Computed values

| Formula | Space group | Case | Method | Result |
|---|---|---|---|---|
| CuGeAs | F-43m, no. 216 | point defect N_i×, relative to the pure elements, supercell of 24 atoms | PET-OMAD-S (machine-learned potential) | formation enthalpy 1.28 eV |
| Ba2IrO4 | I4/mmm | (001) surface, 19.6 Å film | PET-OMAD-S (machine-learned potential) | γ_surf 0.44 J/m² |